Computed values

Cs8Ta6O19 (I4/m, #87) was studied in r2SCAN, where its bulk modulus K equals 27 GPa.

Within r2SCAN, Sc4Ru2CuZn (R-3m, #166) is found to have a bulk modulus K of 121 GPa.

Ba2Mg6Si3 (P-62m, #189) was studied in r2SCAN, where its bulk modulus K equals 43 GPa.

Within r2SCAN, HfTiSbP (P6_3mc, #186) is found to have a bulk modulus K of 123 GPa.

Within r2SCAN, ZrTa3Co2 (Fmm2) is found to have a bulk modulus K of 205 GPa.

Within r2SCAN, ScHf5Zr2 (Fmm2, #42) is found to have a bulk modulus K of 99 GPa.

Within r2SCAN, PtAg4 (C2/m) is found to have a bulk modulus K of 127 GPa.

ZrCrNi4 (F-43m) was studied in r2SCAN, where its bulk modulus K equals 181 GPa.